Computed values

Crystal  Symmetry  System  Theory  Remark  Result
As2CuLiSr2  P-6m2, #187  -  r2SCAN+rVV10  -  density ρ 4.85 g/cm3; energy relative to the most stable decomposition products 16 meV atom⁻¹; cohesive energy 3.69 eV per atom
fergusonite-type neodymium tantalate  -  -  r2SCAN  4f levels left out  calculated Eg 4.62 eV
Cd5Rh2  Pbam, #55  -  r2SCAN  -  density ρ 9.65 g/cm3; energy relative to the most stable decomposition products -22 meV atom⁻¹; cohesive energy 2.52 eV per atom; Fermi-level density of states 0.40 per eV per atom
calcium squarate (CaC4O4)  C2/m, #12  gap: HSE06, wavelength: 589, thickness: 500  an independent-particle absorption spectrum (r2SCAN, shifted to HSE06's gap)  -  calculated absorption onset relative to the band gap 0.18 eV; linear absorption coefficient at a wavelength of 589 nm 0.00 per μm; theoretical maximum solar cell efficiency for a film 500 nm thick 0.1 %; 589 nm refractive index 1.87; double refraction for 589 nm light 0.572; Abbe number (νd) 16.7
ILiMnO6  R3, #146  -  r2SCAN+U  -  electron effective mass 2.83 mₑ
HfOsRe  Imma, #74  -  r2SCAN  -  density ρ 18.26 g/cm3; energy relative to the most stable decomposition products 140 meV atom⁻¹; cohesive energy 7.74 eV per atom; Fermi-level density of states 0.81 per eV per atom
F6Rb3Tl  R-3, #148  -  r2SCAN  without LO-TO splitting  maximum zone-center phonon frequency (no LO-TO splitting) 454 1/cm
Ba2BiO6Ta  R-3, #148  -  r2SCAN  -  density ρ 8.00 g/cm3; energy relative to the most stable decomposition products 8 meV atom⁻¹; cohesive energy 5.88 eV per atom
Zn(ClO4)2  P21/c  -  r2SCAN+rVV10  -  lowest zone-center optical phonon frequency 57 1/cm; highest Γ-point phonon frequency including LO–TO splitting 1280 1/cm
thallium indium disulfide-III  P6_3/mmc, #194  -  r2SCAN  -  electron effective mass for density of states calculations 0.51 mₑ; electron effective mass in the lightest direction 0.31 mₑ; electron effective mass in the heaviest direction 0.33 mₑ; splitting between the lowest and next conduction bands at the conduction band minimum 1.28 eV; hole DOS mass 1.12 mₑ; smallest principal effective mass of holes 0.16 mₑ
Re2Zr  Fd-3m, #227  -  r2SCAN  -  r2SCAN logarithmically averaged phonon energy ħω_log 12.8 meV; λL (clean limit, r2SCAN) 58 nm; r2SCAN superconducting coherence length in the clean limit 11 nm; relative width of the superconducting gap distribution on the Fermi surface (r2SCAN functional) 26 %; λep⟨(ħω)²⟩ with the r²SCAN functional 329 meV²
NaInPb6  P-6m2  -  r2SCAN  -  density ρ 9.61 g/cm3; energy relative to the most stable decomposition products 24 meV atom⁻¹; cohesive energy 2.61 eV per atom; Fermi-level density of states 0.46 per eV per atom